DFT results

cubic diamond (carbon), substitutional Au atom, charge 0, spin 3/2, about Td symmetry, nucleus: C with 4 C at 1.54 to 1.56 Å, 2.96 Å from the atom with the most spin, mean of 12 alike | DD-PBE0 on HSE06 geometries | isotropic ¹³C hyperfine coupling a 4.01 MHz | axial ¹³C hyperfine coupling b (A∥ = a + 2b) -0.40 MHz | net spin on the atom (in its Voronoi cell) 0.017 electrons